Crystal	Symmetry	Theory	Result
Eu2MnSi2O7	P-421m	r2SCAN	volumetric mass density 5.17 g/cm³; E_hull (compound itself excluded from the hull) -15 meV/atom; E_coh per atom 6.07 eV per atom
SnP2S6	R3, #146	HSE06	calculated direct band gap 2.37 eV